Computed values

| Crystal | Case | Theory | Remark | Result |
|---|---|---|---|---|
| MoOBr$_{3}$(ads) → MoOBr$_{2}$(ads) + Br(ads) on Mo(110) at a C precoverage of 8.9 nm⁻² | supercell area of 1.12 nm² | harmonic transition-state theory on rev-vdW-DF2 | this method missed its lab check on clean surfaces' barriers; the surface itself rearranges; an adsorbed state may be short-lived; the layer has a lower arrangement that the search missed; may include a further rebuilding of the surface | log10 of the rate constant of the forward reaction in s⁻¹ at 200 °C 12.2; log10 of the rate constant of the forward reaction in s⁻¹ at 300 °C 12.3; log10 of the rate constant of the forward reaction in s⁻¹ at 400 °C 12.3 |
| splitting of cyclo[CH(O)CH$_{2}$CH$_{2}$CHCHCH$_{2}$CH$_{2}$CH] into cycloocta-1,5-diene and atomic oxygen on rhodium (211) (all species adsorbed) | cod: 1,5-cyclooctadiene | harmonic transition-state theory on r²SCAN+rVV10//rev-vdW-DF2 | the same calculation in rev-vdW-DF2 missed its lab check on barriers; the slab's lower magnetic state isn't used | log10 of the rate constant of the forward reaction in s⁻¹ at 200 °C 3.9; log10 of the rate constant of the forward reaction in s⁻¹ at 300 °C 5.6; log10 of the rate constant of the forward reaction in s⁻¹ at 400 °C 6.8; log10(k$_{rev}$/s⁻¹) at 300 °C, per site at unit coverages -1.7 |
| reaction between surface-bound Al(C$_{2}$H$_{5}$) and H that leaves Al and C$_{2}$H$_{6}$ adsorbed on an Al$_{3}$Ta(110) surface terminated by aluminum | - | harmonic transition-state theory on optB88-vdW//rev-vdW-DF2 | the same calculation in rev-vdW-DF2 missed its lab check on barriers; a lower minimum lies just before the saddle | 200 °C forward rate constant per site at unit coverages, log10(k/s⁻¹) -1.0; 300 °C forward rate constant per site at unit coverages, log10(k/s⁻¹) 1.5; 400 °C forward rate constant per site at unit coverages, log10(k/s⁻¹) 3.2 |
| the reaction cyclo[CH(SiH)CHCHCHCH]* → cyclo[CH(Si)CHCHCHCH]* + H* on Si-terminated C49-TiSi2(021) (axes a < c < b) | - | harmonic transition-state theory on r²SCAN+rVV10//rev-vdW-DF2 | the same calculation in rev-vdW-DF2 missed its lab check on barriers | log10 of the rate constant of the forward reaction in s⁻¹ at 200 °C 6.3; log10 of the rate constant of the forward reaction in s⁻¹ at 300 °C 7.9; log10 of the rate constant of the forward reaction in s⁻¹ at 400 °C 9.0; log10(k$_{rev}$/s⁻¹) at 300 °C, per site at unit coverages 5.9 |
| reaction Al(Me-amd)(CH3)2* → Al(Me-amd)(CH3)* + CH3* on Ni(111) | Me-amd: N,N'-dimethylacetamidinate | harmonic transition-state theory on rev-vdW-DF2 | this method missed its lab check on barriers | log10 of the rate constant of the forward reaction in s⁻¹ at 200 °C 12.0; log10 of the rate constant of the forward reaction in s⁻¹ at 300 °C 12.0; log10 of the rate constant of the forward reaction in s⁻¹ at 400 °C 12.1; log10(k$_{rev}$/s⁻¹) at 300 °C, per site at unit coverages 7.6; log10 of the reaction probability per incident gas molecule at 300 °C 0.0 |
| CH$_{3}$N(CH$_{3}$)CH$_{2}$CN(CH$_{2}$)CH$_{3}$* dissociation to CH$_{3}$N(CH$_{2}$)CCH$_{2}$* + N(CH$_{3}$)$_{2}$* on NiSi$_{2}$(111)-Si | - | harmonic transition-state theory on RPBE//rev-vdW-DF2 | - | log10 of the rate constant of the forward reaction in s⁻¹ at 200 °C 9.0; log10 of the rate constant of the forward reaction in s⁻¹ at 300 °C 9.9; log10 of the rate constant of the forward reaction in s⁻¹ at 400 °C 10.5; log10(k$_{rev}$/s⁻¹) at 300 °C, per site at unit coverages 0.0 |
| reaction Ru(Cp)* → Ru(cyclo[CCHCHCHCH])* + H* on Ru(10-11) | - | harmonic transition-state theory on rev-vdW-DF2 | this method missed its lab check on barriers | log10 of the rate constant of the forward reaction in s⁻¹ at 200 °C 4.1; log10 of the rate constant of the forward reaction in s⁻¹ at 300 °C 5.6; log10 of the rate constant of the forward reaction in s⁻¹ at 400 °C 6.6; log10(k$_{rev}$/s⁻¹) at 300 °C, per site at unit coverages 3.7 |
| loss of one Cl atom from adsorbed SiH$_{3}$Cl to the surface, forming SiH$_{3}$* and Cl*, on Si-terminated Mo$_{5}$Si$_{3}$(110) | - | harmonic transition-state theory on optB88-vdW//rev-vdW-DF2 | the same calculation in rev-vdW-DF2 missed its lab check on barriers; a lower path, on which other bonds change too, may exist; it probably has a faster way to split | log10 of the rate constant of the forward reaction in s⁻¹ at 200 °C 1.5; log10 of the rate constant of the forward reaction in s⁻¹ at 300 °C 3.4; log10 of the rate constant of the forward reaction in s⁻¹ at 400 °C 4.8; log10(k$_{rev}$/s⁻¹) at 300 °C, per site at unit coverages -4.4; log10 of the reaction probability per incident gas molecule at 300 °C -2.8 |
| Hf(NH)Cl$_{4}$* + H* → Hf(NH)Cl$_{3}$* + HCl* step on the (100) surface of HfN with mixed Hf/N termination | - | harmonic transition-state theory on rev-vdW-DF2 | this method missed its lab check on barriers; the program warned about an electronic state; only an estimate, as no saddle converged; a reactant or product has no intact minimum | 200 °C forward rate constant per site at unit coverages, log10(k/s⁻¹) -15.2; 300 °C forward rate constant per site at unit coverages, log10(k/s⁻¹) -10.2; 400 °C forward rate constant per site at unit coverages, log10(k/s⁻¹) -6.6 |
| surface reaction Al(N(CH$_{3}$)$_{2}$)2(acac)(ads) → Al(N(CH$_{3}$)$_{2}$)2(ads) + acac(ads) on Al/Sc-terminated Al$_{3}$Sc(111) | acac: acetylacetonate | harmonic transition-state theory on r²SCAN+rVV10//rev-vdW-DF2 | the same calculation in rev-vdW-DF2 missed its lab check on barriers; DFT didn't follow the whole path | log10 of the rate constant of the forward reaction in s⁻¹ at 200 °C 2.8; log10 of the rate constant of the forward reaction in s⁻¹ at 300 °C 4.6; log10 of the rate constant of the forward reaction in s⁻¹ at 400 °C 5.9; log10(k$_{rev}$/s⁻¹) at 300 °C, per site at unit coverages 4.0; log10 of the reaction probability per incident gas molecule at 300 °C 0.0 |
| the reaction Rh(C2H5)(PF3)2* → Rh(PF3)2* + C2H5* on Al/Rh-terminated RhAl(110) | - | harmonic transition-state theory on optB88-vdW//rev-vdW-DF2 | the same calculation in rev-vdW-DF2 missed its lab check on barriers | log10 of the rate constant of the forward reaction in s⁻¹ at 200 °C 9.4; log10 of the rate constant of the forward reaction in s⁻¹ at 300 °C 10.0; log10 of the rate constant of the forward reaction in s⁻¹ at 400 °C 10.4; log10(k$_{rev}$/s⁻¹) at 300 °C, per site at unit coverages 5.7 |
| elementary step Co(CO)$_{3}$(NO)* + * → Co(CO)$_{2}$(NO)* + CO* on Co(0001) | - | harmonic transition-state theory on RPBE//rev-vdW-DF2 | a ligand is bound by another atom than usual; it probably has a faster way to split; no saddle, as the path falls straight to the products | log10 of the rate constant of the forward reaction in s⁻¹ at 200 °C 6.6; log10 of the rate constant of the forward reaction in s⁻¹ at 300 °C 7.6; log10 of the rate constant of the forward reaction in s⁻¹ at 400 °C 8.3 |